1. the gas-phase dissociative electron attachment e⁻ + SiMe(OH)2 → SiMe(OH)⁻ + OH: CCSD(T)//ωB97X-D3(BJ) (remark: not checked against measurements) thermodynamic energy threshold E_thr at 0 K 3.86 eV
2. Ta(cyclo[CCHCHCHCH]) adsorbed on Si-terminated TaSi2(10-12): rev-vdW-DF2 (remark: this method missed its lab check) formation energy relative to Ta(s), CH4(g) and H2(g) 4.17 eV
3. (2×1)-reconstructed Si(100) carrying one Cl on every dimer atom, etch step (*Si)2(*SiCl)GeCl + Cl(g) → Ge-Cl-Si, with the radical bridging the two atoms whose bond has parted (Cl• breaking the Ge-Si dimer bond, from the Ge side; Ge in place of the reacting Si atom), surface unit cell of 1.18 nm²: HSE06-D3(BJ)//r2SCAN+rVV10 (remark: not checked against measurements; without the halogen atom's spin-orbit coupling) adsorption energy before reaction (negative if bound) -0.29 eV
4. gas-phase dissociation AlMe2Et → AlMe2 + C2H5: B2GP-PLYP-D3(BJ)//ωB97X-D3(BJ) (remark: not checked against measurements) bond dissociation energy (BDE) at 0 K 3.20 eV
5. amorphous Al2O3 with 7.2 OH/nm², reaction SiH3Me → SiH2Me* + H* (SiH3Me = methylsilane), 1.11 nm² periodic slab, gas held at 10 Pa: transition-state theory on rev-vdW-DF2//r2SCAN+rVV10 (remark: this method missed its lab check on sticking probabilities; includes a surface proton's move; one patch of a glass that a learned potential made; the product can fall back, so it assumes a further step that takes 1 s; the slab has a lower form; with estimated vibrations) log10 of the net turnover frequency in s⁻¹ at 150 °C, neglecting competing reactions -18.7, log10 of the net turnover frequency in s⁻¹ at 250 °C, neglecting competing reactions -17.9, log10 of the net turnover frequency in s⁻¹ at 350 °C, neglecting competing reactions -17.3, log10 of the net turnover frequency in s⁻¹ at 450 °C, neglecting competing reactions -16.9
6. the gas-phase dissociation RuOF2 → RuOF + F: CCSD(T)//ωB97X-D3(BJ) (remark: not checked against measurements; some of this molecule's thresholds have a large triples correction; a ground state's spin is unsure) bond dissociation energy (BDE) at 0 K 4.20 eV
7. the reaction SiI* + H* → HI* + Si* on Si-terminated TiSi(210) (axes b < c < a): optB88-vdW//rev-vdW-DF2 (remark: the same calculation in rev-vdW-DF2 missed its lab check; the saddle is only one stage's, and another may be higher; DFT didn't follow the whole path) ETS − EIS, with the reactants adsorbed separately as the initial state 1.72 eV
8. the gas-phase dissociative ionization e⁻ + ZnMe(OCH2CF3) → Zn(OCH2CF3)⁺ (rearranged) + CH3 + 2 e⁻: ωB97M-V//ωB97X-D3(BJ) (remark: not checked against measurements) thermodynamic energy threshold E_thr at 0 K 11.56 eV
9. gaseous GaCl2Br, name: bromodichlorogallium: ωB97M-V//ωB97X-D3(BJ) ionization energy without geometry relaxation 11.25 eV
10. amorphous HfO2 with 6.7 OH/nm², reaction ZrCl4 → ZrCl3* + Cl*, 1.19 nm² surface unit cell: rev-vdW-DF2//r2SCAN+rVV10 (remark: r2SCAN+rVV10 missed its lab check on barriers; includes a surface proton's move; one patch of a glass that a learned potential made) Ea from the adsorbed state 0.90 eV
11. wurtzite Al0.75Sc0.25N with B on 8.33% of the cation sites, (0001) film at -3% biaxial strain, one quasi-random Al32Sc12B4N48 cell: r2SCAN+rVV10 effective coordination number of Al 4.0, mean Al bond length 1.876 Å, effective coordination number of B 2.9, mean B bond length 1.500 Å, effective coordination number of Sc 3.9, mean Sc bond length 2.047 Å
12. TaBr5* on Al-terminated Al3Ta(110): detailed balance with unit sticking on optB88-vdW//rev-vdW-DF2 (remark: the same calculation in rev-vdW-DF2 missed its lab check on binding energies) log10(k_des/s⁻¹) at 200 °C -6.9, log10(k_des/s⁻¹) at 300 °C -2.7, log10(k_des/s⁻¹) at 400 °C 0.2
13. Cu2O(100) surface bearing 5.6 bridging OH groups per nm², representing the native oxide of copper, tetrakis(dimethylamido)hafnium adsorbed on a full inhibitor layer of butylphosphonic acid (bound by BuPO3H2 + OH* → PC4H10O3* + H2O; 5.6 per nm²), less one molecule per cell,, 1.43 nm² surface unit cell: transition-state theory on optB88-vdW//r2SCAN+rVV10 (remark: not checked against measurements; the reference layer relaxed to a lower form; with estimated vibrations) lg(k_des/s⁻¹), molecular desorption, T = 150 °C 8.4, lg(k_des/s⁻¹), molecular desorption, T = 250 °C 10.5, lg(k_des/s⁻¹), molecular desorption, T = 350 °C 11.9
14. zinc-blende aluminum arsenide (F-43m), H interstitial (H_{i}), lowest formation energy configuration for each q: DD-r2SCAN (remark: not checked against measurements) E(−1/+1) - E_VBM 1.12 eV, pressure derivative of the (+1/-1) level position above the valence-band maximum -30 meV/GPa, d(EC − ET)/dp, +1/-1 level 12 meV/GPa
15. zinc blende GaN with Ca on 12.5% of the cation sites and Zr on 12.5% of the cation sites, stress-free, one quasi-random Ga36Ca6Zr6N48 cell: r2SCAN meta-GGA (remark: not checked against measurements; sensitive to the k-mesh or electronic state) relative energy with respect to the wurtzite phase 40.3 meV per formula unit
16. intermetallic PtAl (P2_13), freestanding 2.93 nm thick membrane with (100) surface orientation, made, at 300 K, transport along the less conducting in-plane <100> axis, 24 atomic layers thick, two Al/Pt surfaces each cut 0.92 Å above the adjacent Al/Pt layer: r2SCAN meta-GGA (remark: not checked against measurements) width-normalised ballistic conductance for a chemical potential shift of -0.2 eV 9.86 G₀/nm, width-normalised ballistic conductance for a chemical potential shift of -0.1 eV 7.06 G₀/nm, width-normalised ballistic conductance for a chemical potential shift of +0.1 eV 6.46 G₀/nm, width-normalised ballistic conductance for a chemical potential shift of +0.2 eV 6.94 G₀/nm